First-principles data

MeSH adsorbed on dried amorphous SiO2, with strained, exposed Si and 1.4 free OH per nm², not dissociated, surface concentration 0.69E14 cm-2; r2SCAN+rVV10 (remark: this method missed its lab check; one small patch, and a learned potential made the glass; the surface is metastable, as it has a lower form); adsorption energy E$_{ads}$ (negative = exothermic) -0.98 eV